Computed values

* ZrTiMoPd (space group F$\bar{4}$3m), (110) facet, 9.1 Å film: mBEEF (remark: doubtful: it includes the strain energy of another functional's geometry) surface formation energy 2.01 J/m2
* CaAg2SnS4 (space group I-42m), (100) surface, 12.2 Å film: DFT-PBEsol surface formation energy 0.64 J/m2
* NbMo4Cr (space group P4/mmm), (110) surface, 8.8 Å film: r²SCAN+rVV10 surface formation energy 3.17 J/m2
* HgGeS (space group P3m1), (11-20) surface, 8.9 Å film: PET-OMat-S (machine-learned potential) surface formation energy 0.17 J/m2
* V$_3$SiC (space group Pnma), (001) facet, 22.2 Å film: DFT-r2SCAN surface formation energy 2.86 J/m2
* TaRuO$_4$ (space group I4$_1$md), (100) facet, 10.2 Å film: MACE-MPA-0 (machine-learned potential) surface formation energy 0.96 J/m2
* Rh4Co (space group R-3m), (11-20) surface, 7.9 Å film: DFT-PBEsol surface formation energy 2.78 J/m2
* Co$_3$Zn$_2$Ge$_2$ (space group R$\bar{3}$m), (0001) facet, 6.4 Å film: DFT-PBEsol surface formation energy 1.55 J/m2
* AgBiOSe (space group P4/nmm), (101) facet, 7.3 Å film: DFT-r2SCAN surface formation energy 0.63 J/m2
* HgZn2S2Se (space group R3m), (11-20) surface, 9.8 Å film: DFT-HSE06 surface formation energy 0.18 J/m2
* Cd3Se2Te (space group Imm2), (010) surface, 13.2 Å film: bond-order (force field) surface formation energy 0.71 J/m2
* Cd$_3$HgTe$_4$ (space group P3m1), (11$\bar{2}$0) facet, 11.5 Å film: TM (remark: doubtful: it includes the strain energy of another functional's geometry) surface formation energy 0.22 J/m2
* Rh$_5$CoAl$_4$ (space group P4/mmm), (110) facet, 8.3 Å film: DFT-r2SCAN surface formation energy 2.10 J/m2
* Sc3Ru2Ir (space group P-3m1), (10-10) surface, 7.8 Å film: r²SCAN+SOC (remark: doubtful: it includes the strain energy of another functional's geometry) surface formation energy 2.31 J/m2
* Rh$_4$Ni (space group Immm), (001) facet, 19.7 Å film: PET-OMat-S (machine-learned potential) surface formation energy 2.31 J/m2
* CuTeSe (space group P2$_1$3), (001) facet, 6.3 Å film: PET-MAD-S 1.6 (machine-learned potential) surface formation energy 0.15 J/m2
* MgGaAs (space group C2), (100) facet, 14.8 Å film: DFT-HSE06 surface formation energy 0.49 J/m2
* VAu (space group P2$_1$/m), (100) facet, 8.2 Å film: DFT-PBEsol surface formation energy 1.58 J/m2
* SrPdZnGa$_2$ (space group I$\bar{4}$m2), (100) facet, 6.6 Å film: DFT-r2SCAN surface formation energy 0.94 J/m2
* La$_2$AuCu (space group Pmn2$_1$), (110) facet, 7.9 Å film: DFT (LDA) (remark: doubtful: it includes the strain energy of another functional's geometry) surface formation energy 1.11 J/m2
* Al$_5$P$_4$As (space group Cm), (010) facet, 7.8 Å film: DFT-HSE06 surface formation energy 0.94 J/m2
* SrPdGa$_2$ (space group R$\bar{3}$m), (11$\bar{2}$0) facet, 8.6 Å film: DFT-PBEsol surface formation energy 0.98 J/m2
* Ru4Ni (space group Immm), (001) surface, 6.5 Å film: DFT-r2SCAN surface formation energy 2.81 J/m2
* SrZrPt$_2$ (space group P4/mmm), (110) facet, 12.0 Å film: DFT-r2SCAN surface formation energy 0.94 J/m2